Computed values

Within r2SCAN+rVV10 on rescaled r2SCAN geometries, an interstitial oxygen atom (O(i)) in palladium silicide [#189] (p(H2O) = p(H2) = 1 bar, assuming no compound formation) (remark: not checked against measurements) is found to have a log10 of the oxygen solubility (atoms per host atom) at 100 °C of -24.9, a log10 of the oxygen solubility (atoms per host atom) at 400 °C of -14.4 and a log10 of the oxygen solubility (atoms per host atom) at 800 °C of -9.4.

Within DD-RSH-CAM, platinum incorporated on the gallium sublattice (PtGa) in CuAu-ordered AlGaAs2 (ordered phase of the alloy) is found to have an emission bandwidth at room temperature for electron capture by a center of charge 0 of 0.21 eV.

An O atom (bonded to 3 In and 1 Zn; 3.37 Å from the defect) at an O vacancy (charge 0; the missing O was bonded to 1 In, 1 Ga and 2 Zn; nearest metals In at 1.5 Å, Ga at 1.8 Å, Zn at 1.8 Å, Zn at 2.8 Å and Ga at 3.7 Å) in a-InGaZnO (In:Ga:Zn = 2:1:1) was studied in r2SCAN meta-GGA (remark: not checked against measurements; a learned potential made the glass; with the core hole its sign may differ), where its initial-state contribution to the O 1s binding energy shift from the average over O atoms in the defect-free film equals 0.26 eV and its initial-state O 1s core-level binding energy shift relative to the same atom in the defect-free structure equals -0.01 eV.

The reaction Zn(THF)* + THF(g) → Zn(THF)2* at a top Zn atom (originally bonded to 4 F and 1 O) on fluorinated (10-10)-oriented wurtzite ZnO, fluorine areal density 11.9×10¹⁴ cm⁻² (1.34 nm² surface cell) was studied in r2SCAN+rVV10 (remark: not checked against measurements; the surface is metastable, as it has a lower form), where its reaction energy of the ligand uptake step equals -1.24 eV.